Computed values

Formula	Symmetry	System	Method	Remark	Result
PdTe<sub>2</sub>/1L PbI<sub>2</sub>	-	-	r2SCAN+rVV10 with HSE06 band edges	this method failed a lab check: a barrier's change between two contacts, against spectra	electron Schottky barrier 0.389 eV
C<sub>12</sub>H<sub>15</sub>N<sub>3</sub>O<sub>4</sub>	P1	-	r2SCAN+rVV10	-	average net Bader charge per H atom 0.18 e
CuAuGa2Te4	I-4	-	r2SCAN+rVV10	-	EFG tensor eigenvalue V<sub>zz</sub> for Au 0.78 ×10²¹ V/m²; electric field gradient asymmetry η at the gold nucleus 0.00
MgMnN<sub>2</sub>	R-3m	-	r2SCAN with spin–orbit coupling	-	m<sub>L</sub>(Mn) with the spin axis along [0.50 1 0.20] -0.010 Bohr magnetons; m<sub>L</sub>(Mn) with the spin axis along [0.50 1 −0.15] -0.009 Bohr magnetons
NiHf<sub>2</sub>S<sub>4</sub>	Cm	mobile holes (h⁺)	HSE06 with spin–orbit coupling	-	absolute Seebeck coefficient S(T = 300 K) at doping level N = 1e+18 cm⁻³ 475 uV/K; absolute Seebeck coefficient S(T = 300 K) at doping level N = 1e+19 cm⁻³ 283 uV/K; absolute Seebeck coefficient S(T = 300 K) at doping level N = 1e+20 cm⁻³ 129 uV/K; absolute Seebeck coefficient S(T = 300 K) at doping level N = 1e+21 cm⁻³ 50 uV/K
Ca<sub>2</sub>Ga<sub>2</sub>Se<sub>2</sub>S<sub>3</sub>	P-3m1	-	r2SCAN with spin–orbit coupling	-	intrinsic carrier density at 600 K 1.2e+14 cm^-3
full-Heusler Fe<sub>2</sub>NbAl	-	n-type carriers	HSE06 with spin–orbit coupling	-	absolute Seebeck coefficient S(T = 300 K) at doping level N = 1e+18 cm⁻³ -404 uV/K; absolute Seebeck coefficient S(T = 300 K) at doping level N = 1e+19 cm⁻³ -214 uV/K; absolute Seebeck coefficient S(T = 300 K) at doping level N = 1e+20 cm⁻³ -71 uV/K; absolute Seebeck coefficient S(T = 300 K) at doping level N = 1e+21 cm⁻³ -21 uV/K
gamma-dimagnesium silicate	-	missing oxygen atom, optimal growth conditions for forming the defect	r2SCAN with HSE06 band edges	-	defect formation energy E^f for a mid-gap Fermi level 2.10 eV